compound; symmetry; theory; result
AcCoTcO6; P312; r²SCAN+U; "number of 4d electrons per technetium atom in filled states 4.3; VBM-referenced center of mass of the occupied Tc 4d partial DOS -5.17 eV; number of 2p electrons per oxygen atom in filled states 4.8; VBM-referenced center of mass of the occupied O 2p partial DOS -3.83 eV"
Ba2AuZn3Ge4; P-4m2; r2SCAN; "interband ε_2 at 0.5 eV 78; interband ε_2 at 0.75 eV 49; interband ε_2 at 1 eV 26; interband ε_2 at 1.25 eV 12; interband ε_2 at 1.5 eV 8.9; interband ε_2 at 2 eV 17"